[DD-r²SCAN] rutile tin(IV) oxide (P42/mnm), Os-on-Sn substitution, net spin 3 μB at charge +1 and 2 μB at charge 0 (remark: such values missed their lab check): full width at half maximum of the emission band at 0 K for hole capture at charge 0 = 0.48 eV
[HSE06] zinc-blende InP (F-43m), P on In's site, net spin 0 μB at charge +2 and 1 μB at charge +1 (remark: such values missed their lab check): full width at half maximum of the emission band at 0 K for hole capture at charge +1 = 0.23 eV
[HISS] 4H-carborundum (P63mc), Al-on-C substitution, on the quasi-cubic site of C, net spin 1 μB at charge +2 and 2 μB at charge +1, in a metastable form at charge +1 (remark: the same atoms are lower as another defect; the spin is unsure; such values missed their lab check): PL band width W(0 K) for electron capture by the +2 state = 0.38 eV
[r²SCAN] monoclinic hafnium(IV) oxide (P21/c), W in an interstitial position, net spin 1 μB at charge +5 and 0 μB at charge +4 (remark: the spin is unsure; an unsure charge correction; such values missed their lab check): PL band width W(0 K) for electron capture by the +5 state = 0.48 eV
[DD-r²SCAN] cubic Y2O3 (Ia-3), Si on Y's site, on the Y site with 6 O neighbours at a mean 2.28 Å, net spin 1 μB at charge 0 and 0 μB at charge -1, in a metastable form at charge 0 (remark: it has rearranged away from the named sites; one charge is never the lowest (negative U); the host also self-traps holes; such values missed their lab check): full width at half maximum of the emission band at 0 K for hole capture at charge -1 = 0.63 eV
[HISS] α-aluminum(III) oxide, O-site vacancy paired with a La-on-Al substitution, net spin 1 μB at charge -1 and 0 μB at charge -2 (remark: the spin is unsure; such values missed their lab check): full width at half maximum of the emission band at 0 K for hole capture at charge -2 = 0.67 eV
[HSE06] BN (F-43m), Fe on B's site, net spin 4 μB at charge +1 and 5 μB at charge 0, in a metastable form at charge +1 (remark: a lower electronic state was found; such values missed their lab check): PL band width W(0 K) for electron capture by the +1 state = 0.56 eV
[r²SCAN] 2H-tungsten(IV) selenide, P-on-Se substitution, net spin 1 μB at charge 0 and 0 μB at charge -1 (remark: depends on the cell's size; such values missed their lab check): PL band width W(0 K) for electron capture by the 0 state = 0.05 eV, full width at half maximum of the emission band at 0 K for hole capture at charge -1 = 0.04 eV
[HSE06] CdTe (cadmium(II) telluride), Os-on-Cd substitution, net spin 0 μB at charge +2 and 1 μB at charge +1 (remark: such values missed their lab check): PL band width W(0 K) for electron capture by the +2 state = 0.11 eV, full width at half maximum of the emission band at 0 K for hole capture at charge +1 = 0.12 eV
[DD-r²SCAN] hexagonal lanthanum sesquioxide, C-on-O substitution, net spin 1 μB at charge -1 and 0 μB at charge -2 (remark: the host also self-traps holes; such values missed their lab check): full width at half maximum of the emission band at 0 K for hole capture at charge -2 = 0.42 eV
[r²SCAN] AlAs (aluminium arsenide), Ti-on-Al substitution, net spin 0 μB at charge +1 and 1 μB at charge 0 (remark: such values missed their lab check): PL band width W(0 K) for electron capture by the +1 state = 0.16 eV, full width at half maximum of the emission band at 0 K for hole capture at charge 0 = 0.16 eV
[HSE06] Si (elemental silicon), substitutional Te paired with substitutional S, net spin 0 μB at charge +2 and 1 μB at charge +1 (remark: such values missed their lab check): PL band width W(0 K) for electron capture by the +2 state = 0.06 eV, full width at half maximum of the emission band at 0 K for hole capture at charge +1 = 0.07 eV